Crystal & Space group & System & Functional & Remark & Result & measured \\
\hline
ZnBi2O4 & C2/m & Pb substituting for Bi, 1 in 8 & DFT-r2SCAN & doubtful: the cell's symmetry or starting geometry may have kept it from a lower structure & substitution energy 1.29 eV & - \\
K6AsBi & P-6m2 & (11-20) surface, 8.9 Å film & PET-OMat-S (machine-learned potential) & - & surface energy 0.20 J/m2 & - \\
Ca2ScBiO6 & P21/c & - & DFT-PBEsol & without LO-TO splitting & highest zone-center phonon 662 cm-1 & - \\
Sc6ZnSe5 & C2/m & neutral Sc vacancy (site 2 of 2), 36-atom cell & DFT-r2SCAN & - & density of states within about 0.4 eV of the Fermi level 0.393 states/eV per atom & - \\
Pd5Se4 & P21/c & - & optB88-vdW & - & density of states within about 0.4 eV of the Fermi level 0.432 states/eV per atom & - \\
Fe2Ni(100) & Pnma & film thickness 10.0 Å & DFT-PBEsol & - & density of states within about 0.2 eV of the Fermi level 1.008 states/eV per atom; spin polarisation near the Fermi level -43.81 %; largest spin moment on one atom 2.920 μB & - \\
RuRhNi2Cu8 & I4/mmm & - & DFT-PBEsol & - & magnetic moment 0.08 μB/atom & - \\
Zr2Ir6B(111) & Fm-3m & film thickness 4.6 Å & r2SCAN+SOC & - & work function 4.92 eV & - \\
YInAlN3 & P21 & neutral point defect V_Al, relative to the pure elements, supercell of 36 atoms & DFT-PBEsol & - & formation energy 9.55 eV & - \\
Au5Cu4Ga2 & C2/m & - & r2SCAN-L & - & density of states within about 0.4 eV of the Fermi level 0.288 states/eV per atom & - \\
NiAu2(001) & C2/m & film thickness 20.1 Å & DFT-HSE06 & - & density of states within about 0.2 eV of the Fermi level 0.262 states/eV per atom; spin polarisation near the Fermi level -4.29 %; largest spin moment on one atom 1.004 μB & - \\
PtS & Fm-3m & - & LAK & - & calculated band gap 0.00 eV & PtS (P42/mmc): band gap = 0.64 eV (thermal gap) \\
Zr3Ti2N5 & I4/mmm & neutral point defect V_Zr (site 1 of 2), relative to the pure elements, supercell of 50 atoms & DFT-r2SCAN & doubtful & formation energy 2.96 eV & - \\
SrGaBi & Pnma & (110) surface, 8.4 Å film & HISS+SOC & doubtful: it includes the strain energy of another functional's geometry & surface energy 0.54 J/m2 & - \\
Sr2Pt3AgSb4 & C222 & point defect K_Sr, 1/6 substitution & DFT-PBEsol & - & substitution energy 1.65 eV & - \\
Ga3AlAs3Sb & R3m & - & SevenNet-0 (machine-learned potential) & without LO-TO splitting & highest zone-center phonon 285 cm-1 & - \\
BaSrSi & Pnma & neutral point defect V_Sr, relative to the pure elements, supercell of 24 atoms & DFT-r2SCAN & - & formation energy 2.42 eV & - \\
La2NiAl4Ge2 & I4/mmm & - & HISS+SOC & - & density of states within about 0.2 eV of the Fermi level 0.353 states/eV per atom & - \\
Cs2NaAsBr6 & Fm-3m & neutral point defect Cu_i, 30 atoms/cell & DFT-HSE06 & - & calculated gap between filled and empty levels 1.557 eV; net spin moment of the cell 1 μB; largest spin moment on one atom 0.270 μB & - \\
Sr2ZnNAs & P21/m & - & DFT-r2SCAN & - & electron effective mass 0.69 m_e & - \\
V2CoPd & P4/mmm & - & DFT-r2SCAN & - & lattice constant a 2.612 Å; lattice constant c 7.406 Å & - \\
Hf3S2SeTe3 & Cm & neutral point defect V_Hf (next to 3 S, 2 Se and 1 Te), relative to the pure elements, supercell of 27 atoms & MS0 & doubtful: it includes the strain energy of another functional's geometry & formation energy 4.87 eV & - \\
MgZnFe2Pd12 & I4/mmm & - & DFT-PBEsol & - & magnetic moment 0.51 μB/atom & - \\
InGaS2(010) & P21/m & film thickness 11.0 Å & vdW-DF3-opt1 & - & ionization potential 5.06 eV & - \\
Cd2HgTe3(010) & Cc & film thickness 20.7 Å & optB88-vdW & - & calculated smallest direct gap 0.616 eV & - \\
post-perovskite NaZnF3 & Cmcm & neutral Na vacancy, 30-atom cell, from the pure elements & SCAN+rVV10 & doubtful: it includes the strain energy of another functional's geometry & formation energy 6.19 eV & - \\
Ti3Ni4Ge2Si2 & C2/m & neutral point defect V_Si, 33 atoms/cell & DFT-r2SCAN & - & mean outward shift of the defect site's first shell of neighbours -0.013 Å; largest shift of a host atom 1.649 Å & - \\
FrAgF5 & C2/m & neutral point defect Cu_i, 28 atoms/cell & r2SCAN+SOC & - & density of states within about 0.4 eV of the Fermi level 0.248 states/eV per atom & - \\
Hf3Si2(101) & P4/mbm & film thickness 9.6 Å & DFT-PBEsol & - & work function 3.76 eV & - \\
CaYAuAg & F-43m & - & PET-OMat-S (machine-learned potential) & - & formation energy -0.58 eV/atom & - \\
β-TaNO & P21/c & Zr substituting for Ta, 1 in 8 & PET-OMat-S (machine-learned potential) & - & substitution energy -0.28 eV & - \\
GeSSe & Pccm & - & DFT (LDA) & doubtful & hole mass (harmonic mean over directions) 4.707 m_e & - \\